VNbN2 (space group P63/mmc, No. 194) by PET-OMat-S (machine-learned potential) => bulk modulus 319 GPa
wurtzite mercury telluride, with the lattice vectors of CdTe by PBEsol => bulk modulus 45 GPa; vs experiment: unstrained HgTe (zincblende, F-43m): bulk modulus 47.5 GPa (low-temperature limit)
Nb4C3Hf (space group P63/mmc, No. 194) by PET-OMat-S (machine-learned potential) => bulk modulus 198 GPa
In2As2AlP5 (space group R3m, No. 160) by PET-OMat-S (machine-learned potential) => bulk modulus 55 GPa
TiTaFe2 (space group Fm-3m, No. 225) by r2SCAN (remark: doubtful) => bulk modulus 169 GPa
SnSi6C7 (space group R3m, No. 160) by PET-OMat-S (machine-learned potential) => bulk modulus 186 GPa
CdZnTe2 (space group I-42d) by LDA => bulk modulus 48 GPa
TiNb2MoN4 (space group P2/m, No. 10) by PET-OMat-S (machine-learned potential) => bulk modulus 292 GPa
wurtzite CdSe (space group P63mc) by PBEsol+D3(BJ) => bulk modulus 63 GPa; vs experiment: bulk modulus 54 GPa (polycrystal, 298 K)
NbMoN2 (space group P-6m2, No. 187) by PW91 => bulk modulus 324 GPa
HfPtSi (space group F-43m) by PET-OMat-S+D3(BJ) (machine-learned potential) => bulk modulus 166 GPa
simple cubic bismuth by PBE => bulk modulus 47 GPa; vs experiment: Bi (R-3m): bulk modulus 31.3 GPa (293 K)
Ta2NbP3 (space group Amm2, No. 38) by SevenNet-0 (machine-learned potential) => bulk modulus 176 GPa
Ga4As3Sb (space group Amm2) by PBEsol => bulk modulus 64 GPa
CuAu-ordered Al0.5Ga0.5As by PET-OMat-S (machine-learned potential) => bulk modulus 63 GPa
Ti3VC2N2 (space group R-3m, No. 166) by PET-OMAD-S (machine-learned potential) => bulk modulus 274 GPa